DFT results

With r2SCAN with HSE06 band edges, we obtain for a C$_{\mathrm{i}}$ center in zinc-blende aluminum arsenide (remark: a lower state may be missing) a zero-phonon line (ZPL) for electron capture at q = +1 of 1.50 eV, a relaxation energy for electron capture in charge state +1 of 0.25 eV, a mean energy of the phonons coupled to electron capture by a center of charge +1 of 55 meV, a classical electron capture barrier ΔE$_{b}$ (initial charge +1) of 1.58 eV and a PL FWHM (300 K, electron capture, initial charge +1) of 0.31 eV.